First-principles data

DFT-PBE gives BaCaHfO<sub>6</sub>Zr in Pmmm an electron effective mass of 0.51 mₑ.
DFT-PBE gives TiMoGe in P-62m a calculated energy gap of 0.00 eV.
DFT-PBE predicts that Hf<sub>2</sub>Ni<sub>2</sub>Sn in P4/mbm (-1% uniaxial strain along [001]) has a DOS within ~0.2 eV of E<sub>F</sub> of 0.446 states/eV per atom, a total energy per atom referenced to zero strain of 0.654 meV atom⁻¹ and a stress along the uniaxial loading direction (positive for tension) of -1.192 GPa.
DFT-PBE gives FeO<sub>2</sub>Pb in P4/mmm a magnetization M of 0.96 μ_B/atom.
PBE+D3(BJ) gives Al$_{4}$Te$_{2}$SeS in P3m1 a density of 3.700 g cm⁻³, an avg. NN distance r<sub>NN</sub> of 2.517 angstrom, a cell length a of 3.857 angstrom, a lattice constant c of 16.52 angstrom and a mean distance between the aluminum site and the 4 closest atoms of 2.540 angstrom.
DFT-PBEsol predicts that BaO<sub>18</sub>W<sub>6</sub> in P6mm (-3% biaxial strain in the (0001) plane) has a cell length a of 7.194 angstrom, a lattice constant c of 7.646 angstrom, a density of 7.407 g cm⁻³, an avg. NN distance r<sub>NN</sub> of 1.925 angstrom, a minimum distance from O to its nearest neighbors of 1.875 angstrom and a maximum first-shell O–neighbour separation r<sub>max</sub> of 1.923 angstrom.
DFT-PBE predicts that AsSe<sub>4</sub>Ta in Cmmm has a V/N of 25.4 Å³ per atom.
DFT-PBEsol gives α-quartz-type FeO<sub>4</sub>P (-1.5% biaxial strain in the (11-20) plane) (remark: not the ground state; doubtful) an electron effective mass of 8.45 mₑ.